Simulation summary

At the r²SCAN+rVV10 with HSE06 band edges level, 1L arsenene in contact with graphite (remark: this method failed a lab check: a barrier's change between two contacts, against spectra) shows an electron barrier of 1.03 eV and a hole barrier of 1.075 eV. According to r²SCAN+rVV10, hexagonal MoS2 (0001) covered by tetragonal CoPt (101) (remark: this method failed a lab check: work of separation) has a work of separation of 1.23 J/m². According to r²SCAN+rVV10, Ia-3 Sc2O3(100) on I4/mmm CaO2(001) has a work of separation of 1.28 J/m², a shortest distance across of 2.07 Å and an interface dipole of -0.16 eV. At the r²SCAN+rVV10 level, tetragonal Cu2ZnGeS4 (001) covered by tetragonal CaMoO4 (001) shows a work of separation of 0.66 J/m², a shortest distance across of 2.15 Å and an interface dipole of -0.48 eV.